Simulation summary

At the r²SCAN level, Au at the Ir position (next to 3 Co and 9 Ir) in Co1 Ir3 in #12 (1 in every 27 substituted) shows a density of states within about 0.4 eV of the Fermi level of 0.959 states/eV per atom, a spin polarisation near the Fermi level of -16.35 %, a net spin moment of the cell of 16.86 μB and a largest spin moment on one atom of 1.931 μB.

According to HSE, Mo1 N2 V1 in #187 has a density of states within about 0.4 eV of the Fermi level of 0.374 states/eV per atom.

According to r²SCAN, epsilon carbide (Fe3C) has a density of states within about 0.4 eV of the Fermi level of 0.641 states/eV per atom, a spin polarisation near the Fermi level of -51.10 % and a largest spin moment on one atom of 2.410 μB.

At the HSE level, K at the Y position in tetragonal YSi2 (25% K substitution) shows a density of states within about 0.4 eV of the Fermi level of 0.297 states/eV per atom.

According to r²SCAN, C at the S position in B1 S3 Te4 Y8 in #166 (1 in every 6 substituted) has a density of states within about 0.4 eV of the Fermi level of 0.321 states/eV per atom.

According to r²SCAN+SOC, Bi2 Cu1 Ti4 in #140 has a density of states within about 0.4 eV of the Fermi level of 1.160 states/eV per atom.

According to r²SCAN, In7 Mg1 in #225 (remark: doubtful) has a density of states within about 0.4 eV of the Fermi level of 0.489 states/eV per atom.

According to DFT-LDA, As1 Mo1 P1 in #1 has a density of states within about 0.4 eV of the Fermi level of 0.228 states/eV per atom.

At the r²SCAN level, TiTaW2 in F-43m shows a density of states within about 0.4 eV of the Fermi level of 1.051 states/eV per atom.

According to vdW-DF-cx, Cu at the Ag position in Ag2 Au1 Ca4 in #166 (1 in every 8 substituted) has a density of states within about 0.4 eV of the Fermi level of 0.683 states/eV per atom.

According to HSEsol, As1 Mg1 Pd2 in #62 has a density of states within about 0.4 eV of the Fermi level of 0.247 states/eV per atom.

At the GGA-PBEsol level, Co1 Ga2 Zr1 in #63 shows a density of states within about 0.4 eV of the Fermi level of 0.593 states/eV per atom.

According to OFR2, famatinite-type Cu3AsSe4 has a density of states within about 0.4 eV of the Fermi level of 0.388 states/eV per atom.

According to HISS, Mn substituting for Nb (site 1 of 3) in Nb5Mo in P4/mmm (1 in 20) has a density of states within about 0.4 eV of the Fermi level of 0.919 states/eV per atom.

At the optB88-vdW level, Mn1 Ru15 Si8 in #8 shows a density of states within about 0.4 eV of the Fermi level of 0.791 states/eV per atom, a spin polarisation near the Fermi level of -0.60 % and a largest spin moment on one atom of 2.307 μB.

According to optB88-vdW, a neutral Zr monovacancy in Ge2 Nb1 Sb2 Zr1 in #99 (24-atom supercell) has a density of states within about 0.4 eV of the Fermi level of 0.378 states/eV per atom.

According to r²SCAN, a neutral In antisite on the Ga site in Ga4 In1 Ir1 Y1 in #123 (28-atom supercell) has a density of states within about 0.4 eV of the Fermi level of 0.277 states/eV per atom.

According to r²SCAN, C1 Ge5 Si5 Sn1 in #25 has a density of states within about 0.4 eV of the Fermi level of 0.103 states/eV per atom.

At the HSE03 level, Nb at the Sc position in In5 Rh1 Sc1 in #123 (1 in every 4 substituted) shows a density of states within about 0.4 eV of the Fermi level of 0.326 states/eV per atom.

At the r²SCAN level, Lu at the Ir position in A15 Nb3Ir (25% Lu substitution) shows a density of states within about 0.4 eV of the Fermi level of 0.822 states/eV per atom.

At the DFT-LDA level, Ge at the Ga position (5-fold site) in Al4 Ca2 Cu1 Ga3 in #21 (1 in every 9 substituted) shows a density of states within about 0.4 eV of the Fermi level of 0.287 states/eV per atom.

According to DFT-LDA, vanadium at the Nb position (site 1 of 2) in C5 Hf1 Nb2 Si2 in #8 (1 in every 6 substituted) has a density of states within about 0.4 eV of the Fermi level of 0.377 states/eV per atom.

At the vdW-DF2 level, a neutral Rh antisite on the Ti site in Al16 Rh7 Ti6 in #225 (29-atom supercell) shows a density of states within about 0.4 eV of the Fermi level of 0.562 states/eV per atom.

At the HSE level, Pb at the Bi position in Bi1 Pd6 Zn1 in #123 (1 in every 4 substituted) shows a density of states within about 0.4 eV of the Fermi level of 0.500 states/eV per atom.